Calculated properties

Crystal, Space group, Case, Theory, Remark, Result
InAgTi (11-20) surface, No. 194, 4.6 Å film, HSE12s, doubtful: it includes the strain energy of another functional's geometry, γ_surf 1.0 J m-2
Bi8Rh3Y4, No. 115, -, HSE06, -, D(E) averaged from about 0.4 eV below to about 0.4 eV above E_F 0.503 states/eV per atom
In2Au5 (001) surface, No. 15, 3.8 Å film, HISS, doubtful: it includes the strain energy of another functional's geometry, γ_surf 0.8 J m-2
NiCo2Ru3 (11-20) surface, No. 156, 6.6 Å film, PBEsol, -, mean nearest-neighbour (NN) spacing 2.429 Å; slab thickness between the outermost nuclei 5.247 Å; shortest interatomic distance 2.321 Å
Ga6In6As11P, No. 38, -, r2SCAN, -, E_form -0.3 eV per atom
SnPt3Sr2, No. 166, -, LDA, -, D(E) averaged from about 0.4 eV below to about 0.4 eV above E_F 0.456 states/eV per atom
ScTlGeCl6, -, "(11-20) film, about 10 Å thick (on the ordered crystal's own axes), with F for the outermost Cl", PBEsol, -, electron affinity 3.4 eV
TeP2O6F2, No. 147, -, PBEsol+D3(BJ), -, directional harmonic mean hole mass ⟨1/m_h*⟩⁻¹ 2.554 m₀
WGe2, No. 139, "Hf_W defect, 1 in 9", PBEsol, -, D(E) averaged from about 0.4 eV below to about 0.4 eV above E_F 0.297 states/eV per atom
GaRu4Sc5, No. 123, "Zn_Ga defect, 1 in 4", r2SCAN, -, D(E) averaged from about 0.4 eV below to about 0.4 eV above E_F 0.643 states/eV per atom
Sn3ZrS6Se2, No. 156, "Sb_Se defect (next to 3 Zr), 1 in 6", r2SCAN+rVV10, -, substitution energy 2.8 eV
Ni4Nb2TaHfSi8, No. 107, -, MACE-MPA-0 (machine-learned potential), -, mean atomic volume 14 A^3/atom
FrPbF3, R3c, "neutral Fr vacancy, 30-atom cell", HSE06, doubtful, net spin magnetic moment per cell 0.500 μB; maximum spin magnetic moment on a single atom 0.086 μB
GdCsS2, No. 194, "Bi_S defect, 1 in 16", r2SCAN, -, maximum spin magnetic moment on a single atom 7.028 μB
RhCu4Zn5, P4/mmm, -, MACE-MPA-0 (machine-learned potential), -, E_form -0.2 eV per atom
VCr4Te8, No. 164, "Br_Te defect (4-fold site), 1 in 16", HSE06, doubtful: it includes the strain energy of another functional's geometry, substitution energy -0.7 eV
double perovskite ReCaBa2O6, No. 225, "Rb_Ba defect, 1 in 8", OFR2, -, D(E) averaged from about 0.4 eV below to about 0.4 eV above E_F 0.415 states/eV per atom
VTi7C2N6, No. 1, "neutral v_Ti defect (site 6 of 7), 32-atom cell", LDA, -, D(E) averaged from about 0.4 eV below to about 0.4 eV above E_F 0.386 states/eV per atom
β-Co, -, "Be_Co defect, 1 in 27", PBEsol, -, D(E) averaged from about 0.4 eV below to about 0.4 eV above E_F 1.123 states/eV per atom; DOS spin polarization near E_F -57.06 %; net spin magnetic moment per cell 40.68 μB; maximum spin magnetic moment on a single atom 1.619 μB
NiIrScMg (110) surface, No. 216, 11.0 Å film, r2SCAN+rVV10, -, D(E) averaged from about 0.2 eV below to about 0.2 eV above E_F 0.476 states/eV per atom
MgAg2TeSe4, Imma, "(110) surface, 13.9 Å film", HSE06, -, D(E) averaged from about 0.2 eV below to about 0.2 eV above E_F 0.215 states/eV per atom
Fe4MoTa, -, "thin (10-10)-oriented layer, about 8 Å thick", PBEsol, -, work function φ 4.4 eV
TiHfGe (001) surface, No. 139, 14.7 Å film, WC, doubtful: it includes the strain energy of another functional's geometry, γ_surf 2.0 J m-2
NbZr4CN4, No. 166, -, PBEsol, doubtful: it relaxed to a cell whose proportions differ from the given one's by over 8%, D(E) averaged from about 0.4 eV below to about 0.4 eV above E_F 0.321 states/eV per atom
Al3AgLa3Ge2, No. 157, "neutral V_Al defect, 27-atom cell, from the pure elements", r2SCAN+D3(BJ)-ATM+SOC, doubtful: it includes the strain energy of another functional's geometry, E_f 1.0 eV
ordered MgS0.25Te0.75, No. 31, "O_S defect, 1 in 4", LDA, -, computed largest gap near E_F 1.703 eV; computed ε(lowest unoccupied) − ε(highest occupied) 1.703 eV
Cu3AsS4, No. 215, -, rev-vdW-DF2, "doubtful: the average over energy may be far from the value at the Fermi level itself, and can even change the other way", D(E) averaged from about 0.4 eV below to about 0.4 eV above E_F 0.410 states/eV per atom
AlB4P3As2, No. 160, "neutral Al_B defect (site 4 of 4), 70-atom cell", HSE12s, -, computed largest gap near E_F 0.983 eV; computed ε(lowest unoccupied) − ε(highest occupied) 0.983 eV
Pt3Cu4, I4/mmm, "(100) surface, 6.8 Å film", r2SCAN+SOC, -, work function φ 4.7 eV
PtVB (001) surface, No. 63, 4.4 Å film, PBEsol, -, D(E) averaged from about 0.2 eV below to about 0.2 eV above E_F 0.865 states/eV per atom
AlAuNb, No. 187, "neutral Au_Nb defect, 36-atom cell, from the pure elements", HSE06, doubtful: it includes the strain energy of another functional's geometry, E_f 0.1 eV
Ag2Pt5Mg (100) surface, No. 139, 3.9 Å film, HSE06, doubtful: it includes the strain energy of another functional's geometry, γ_surf 1.7 J m-2